Computed values

Cd₄Mg₂SeSTe₄ (C2) was studied in r2SCAN, where its ΔH_f equals -0.7 eV per atom.

Within HSE06, titanium cobalt zinc germanide (TiCo₂ZnGe₂) (P-3m1) (remark: doubtful: it includes the strain energy of another functional's geometry) is found to have a ΔH_f of -0.1 eV per atom.

Within r2SCAN+rVV10, Cu₆BSn₂ (Fm-3m) is found to have a ΔH_f of 0.2 eV per atom.

cesium mercury indium selenide (CsHg₂InSe₄) (I222) was studied in vdW-DF3-opt2, where its ΔH_f equals -0.5 eV per atom.

titanium aluminum boride (Ti₃AlB₄) (Pmmm) was studied in LDA (remark: doubtful: it includes the strain energy of another functional's geometry), where its ΔH_f equals -0.9 eV per atom.

Within r2SCAN, the Sc-Cu-Ga compound ScCu₂Ga₃ (P6/mmm) is found to have a ΔH_f of -0.3 eV per atom.

the Hf-Pd-Li-Ag compound Hf₂Pd₂LiAg (Amm2) was studied in r2SCAN+D3(BJ)-ATM, where its ΔH_f equals -0.4 eV per atom.

BaO₄Br₂ (Ccce) was studied in rVV10, where its ΔH_f equals -1.0 eV per atom.

Within rSCAN, rubidium scandium telluride (RbScTe₂) (R-3m) (remark: doubtful: it includes the strain energy of another functional's geometry) is found to have a ΔH_f of -1.5 eV per atom.

Within PBEsol, PbSi2Ge3 (Imm2) is found to have a ΔH_f of 0.1 eV per atom.

In5P3As2 (Imm2) was studied in optB88-vdW, where its ΔH_f equals -0.2 eV per atom.

Sc3AuZn3Si2 (P-62m) was studied in r2SCAN, where its ΔH_f equals -0.7 eV per atom.

Within r2SCAN, Na2PbGeS4 (I-42m) is found to have a ΔH_f of -0.9 eV per atom.

Within HSE06, iron copper phosphide (FeCuP) (P4/nmm) is found to have a ΔH_f of 0.1 eV per atom.

Within PET-OMat-S (machine-learned potential), MgTiPtPd (F-43m) is found to have a ΔH_f of -0.8 eV per atom.

tantalum niobium vanadium carbide (Ta₃NbV₂C₆) (P4mm) was studied in optB88-vdW, where its ΔH_f equals -0.6 eV per atom.

Cd₂MgSe₂Te (Cmc2₁) was studied in PET-OMat-S (machine-learned potential), where its ΔH_f equals -0.8 eV per atom.

the Hf-Au-Cu compound HfAuCu (P4/nmm) was studied in TM, where its ΔH_f equals -0.3 eV per atom.

Within optB86b-vdW, Pb₄SnSe₄Te (R3m) is found to have a ΔH_f of -0.5 eV per atom.

In4AlPSb4 (R3m) was studied in LAK (remark: doubtful: it includes the strain energy of another functional's geometry), where its ΔH_f equals -0.3 eV per atom.

Within PBEsol, Ir3Ge (I4/mcm) is found to have a ΔH_f of -0.1 eV per atom.

the Pd-Ag-Al compound Pd₂Ag₂Al (I4/mmm) was studied in LDA+SOC (remark: doubtful: it includes the strain energy of another functional's geometry), where its ΔH_f equals -0.5 eV per atom.

zirconium titanium nickel silicide (ZrTi₂Ni₃Si₃) (P3m1) was studied in HSE06, where its ΔH_f equals -0.8 eV per atom.

Within HSE06, barium zinc silver silicide (BaZn₂AgSi) (I4mm) is found to have a ΔH_f of -0.2 eV per atom.

SbSO (I4/mmm) was studied in HSE06, where its ΔH_f equals -0.6 eV per atom.

Within r2SCAN, nickel disilicide (Pnnm) is found to have a ΔH_f of -0.2 eV per atom. In experiments on NiSi2 (Fm-3m), the formation enthalpy is -86.5 kJ/mol, or -0.299 eV/atom (298 K).

CuK₄CsO₂Se (P4/mmm) was studied in PBEsol, where its ΔH_f equals -1.1 eV per atom.

Within r2SCAN, zirconium niobium selenide (ZrNbSe₄) (I-4m2) is found to have a ΔH_f of -1.0 eV per atom.

lithium silver chloride (Li₂AgCl₃) (Immm) was studied in PET-MAD-S 1.6 (machine-learned potential), where its ΔH_f equals -1.5 eV per atom.

Within PBEsol, Hg₂Ca₂SiGe (P-6m2) is found to have a ΔH_f of -0.5 eV per atom.

Within r2SCAN, scandium indium aluminum nitride (Sc₂InAlN₄) (R-3m) (remark: doubtful: it includes the strain energy of another functional's geometry) is found to have a ΔH_f of -1.4 eV per atom.

Within PBEsol, Be2CuScTe4 (I-42m) is found to have a ΔH_f of -0.4 eV per atom.